InGaZnO₄ (amorphous, quench rate = 3 K/ps), O atom (bonded to 1 Ga and 2 Zn; 2.53 Å from the defect) at an O vacancy (charge +2; the missing O was bonded to 1 In and 2 Ga; nearest metals Ga at 2.4 Å, Zn at 2.7 Å, Ga at 2.7 Å, In at 2.8 Å and Zn at 2.8 Å)
functional: r2SCAN
remark: such values missed their lab check; a learned potential made the glass
electric quadrupole coupling constant C_Q of the O-17 nucleus: 4.58 MHz
quadrupolar asymmetry parameter ηQ: 0.41